Simulation summary

1. FrLuSe2 (R-3m): r²SCAN+D3(BJ)-ATM lowest q = 0 optical phonon frequency ν_opt (minus sign if imaginary) 45.17 cm⁻¹, mean electronic dielectric constant ε_∞ 5.345, long-wavelength index of refraction (isotropic average) 2.312, optical birefringence (extraordinary minus ordinary) -0.116
2. Ni4Pt (I4/m), under uniaxial strain of -4.5% in the [110] direction, other dimensions fixed: SevenNet-0 (machine-learned potential) lowest q = 0 optical phonon frequency ν_opt (minus sign if imaginary) 136.4 cm⁻¹
3. PdZr8 (I4/mmm), constrained to the Ta8Pd lattice: DFT-PBEsol lowest q = 0 optical phonon frequency ν_opt (minus sign if imaginary) 54.59 cm⁻¹
4. AgCuFr2S4Ti (C222): DFT-PBEsol lowest q = 0 optical phonon frequency ν_opt (minus sign if imaginary) 23.24 cm⁻¹, mean electronic dielectric constant ε_∞ 5.626, long-wavelength index of refraction (isotropic average) 2.372
5. AgBaFSe (P4/nmm), under uniaxial strain of +3% in the [100] direction, other dimensions fixed: DFT-r2SCAN lowest q = 0 optical phonon frequency ν_opt (minus sign if imaginary) 39.73 cm⁻¹
6. As3CuPb2 (Cc), +3% isotropic strain within the (010) plane: DFT-PBEsol lowest q = 0 optical phonon frequency ν_opt (minus sign if imaginary) 35.90 cm⁻¹
7. CuGaIrPd (F-43m): PET-OMat-S (machine-learned potential) lowest q = 0 optical phonon frequency ν_opt (minus sign if imaginary) 140.4 cm⁻¹
8. ZrMoN (P4/nmm), at 12 GPa: MACE-MPA-0 (machine-learned potential) lowest q = 0 optical phonon frequency ν_opt (minus sign if imaginary) 138.3 cm⁻¹
9. Li5Pd (P-62m), on the lattice of Mg5Pd: PET-MAD-S 1.6 (machine-learned potential) lowest q = 0 optical phonon frequency ν_opt (minus sign if imaginary) 68.44 cm⁻¹
10. C4HfSnZr2 (P3m1): PET-OMAD-S (machine-learned potential) lowest q = 0 optical phonon frequency ν_opt (minus sign if imaginary) 57.30 cm⁻¹, lattice thermal conductivity (κ_xx + κ_yy + κ_zz)/3 at room temperature 27.86 W/m·K, in-plane (⊥ c) lattice thermal conductivity at room temperature 35.94 W/m·K, c-axis lattice thermal conductivity at room temperature 11.71 W/m·K, orientation-averaged phonon thermal conductivity at room temperature for isotopically pure material 31.34 W/m·K
11. Cu2GaMn (P4/mmm): DFT-HSE06 (remark: not the ground state; doubtful: it relaxed to a cell whose proportions differ from the given one's by over 8%) lowest q = 0 optical phonon frequency ν_opt (minus sign if imaginary) 114.2 cm⁻¹
12. OTi6 (P-31m), ε_[11-20] = +2%, uniaxial: DFT-HSE06 lowest q = 0 optical phonon frequency ν_opt (minus sign if imaginary) 172.2 cm⁻¹
13. Hf3TaCN3 (Pmm2): PET-OMAD-S (machine-learned potential) lowest q = 0 optical phonon frequency ν_opt (minus sign if imaginary) 107.5 cm⁻¹
14. As2Nb (C2/m), ε_biax = +3% in the (100) plane, all other strains zero: DFT-r2SCAN lowest q = 0 optical phonon frequency ν_opt (minus sign if imaginary) 122.6 cm⁻¹
15. AuInTe4 (C2/m), -3% isotropic strain within the (001) plane: DFT-HSE06 lowest q = 0 optical phonon frequency ν_opt (minus sign if imaginary) 39.01 cm⁻¹
16. B2CoNi (Amm2): PET-OMat-S (machine-learned potential) lowest q = 0 optical phonon frequency ν_opt (minus sign if imaginary) 226.7 cm⁻¹
17. BaCaCuIn (R3m): DFT-PBEsol lowest q = 0 optical phonon frequency ν_opt (minus sign if imaginary) 68.09 cm⁻¹
18. BaCaLi2P2 (P-3m1): DFT-PBEsol lowest q = 0 optical phonon frequency ν_opt (minus sign if imaginary) 83.23 cm⁻¹, lattice thermal conductivity (κ_xx + κ_yy + κ_zz)/3 at room temperature 1.574 W/m·K, in-plane (⊥ c) lattice thermal conductivity at room temperature 1.859 W/m·K, c-axis lattice thermal conductivity at room temperature 1.002 W/m·K, orientation-averaged phonon thermal conductivity at room temperature for isotopically pure material 1.587 W/m·K
19. Li4ZnN2 (R-3m): DFT-PBEsol lowest q = 0 optical phonon frequency ν_opt (minus sign if imaginary) 205.1 cm⁻¹, mean electronic dielectric constant ε_∞ 5.603, lattice thermal conductivity (κ_xx + κ_yy + κ_zz)/3 at room temperature 6.637 W/m·K, in-plane (⊥ c) lattice thermal conductivity at room temperature 5.471 W/m·K, c-axis lattice thermal conductivity at room temperature 8.969 W/m·K, orientation-averaged phonon thermal conductivity at room temperature for isotopically pure material 6.803 W/m·K
20. Mg2HgZn3Te6 (P3m1): PET-OMat-S (machine-learned potential) lowest q = 0 optical phonon frequency ν_opt (minus sign if imaginary) 19.36 cm⁻¹, lattice thermal conductivity (κ_xx + κ_yy + κ_zz)/3 at room temperature 2.279 W/m·K, in-plane (⊥ c) lattice thermal conductivity at room temperature 2.684 W/m·K, c-axis lattice thermal conductivity at room temperature 1.467 W/m·K, orientation-averaged phonon thermal conductivity at room temperature for isotopically pure material 2.327 W/m·K
21. Al2SSeTe (Cc): DFT-HSE06 lowest q = 0 optical phonon frequency ν_opt (minus sign if imaginary) 51.76 cm⁻¹
22. In2S3Sb2Se3 (R3m), -2% isotropic strain within the (0001) plane: r²SCAN+D3(BJ) lowest q = 0 optical phonon frequency ν_opt (minus sign if imaginary) 17.84 cm⁻¹
23. ordered ZnS0.625Te0.375 (P3m1): DFT-PBEsol lowest q = 0 optical phonon frequency ν_opt (minus sign if imaginary) 24.66 cm⁻¹, lattice thermal conductivity (κ_xx + κ_yy + κ_zz)/3 at room temperature 6.832 W/m·K, in-plane (⊥ c) lattice thermal conductivity at room temperature 7.690 W/m·K, orientation-averaged phonon thermal conductivity at room temperature for isotopically pure material 7.044 W/m·K
24. ordered Mg0.75Zn0.25O (Cmmm), at p = 6 GPa: DFT-PBEsol lowest q = 0 optical phonon frequency ν_opt (minus sign if imaginary) 165.6 cm⁻¹, lattice thermal conductivity (κ_xx + κ_yy + κ_zz)/3 at room temperature 24.45 W/m·K, orientation-averaged phonon thermal conductivity at room temperature for isotopically pure material 25.69 W/m·K